Q: What does r²SCAN give for BaIr6In12 [R-3m]?
A: The atomic volume is 22.0 A^3/atom.

Task: estimate the r2SCAN+rVV10 result for rhombohedral Na2SnO6H6 [R-3].
Answer: atomic volume 9.2 A^3/atom